B3LYP-D4/C-PCM with 12 explicit outer waters predicts that [Ag(NH₃)₂]⁺(aq) (linear structure, 2S + 1 = 1) has an average bond distance between silver and ammine nitrogen of 2.135 Å, a number of H-bonds donated to outer-shell waters of 2 and a number of solute–outer water hydrogen bonds with the solute as acceptor of 0.00.

B3LYP-D4/C-PCM with 12 explicit outer waters predicts that [Ag(NH₃)₃]⁺(aq) (T-shaped, singlet) has an average bond distance between silver and ammine nitrogen of 2.303 Å, a number of H-bonds donated to outer-shell waters of 4 and a number of solute–outer water hydrogen bonds with the solute as acceptor of 0.00.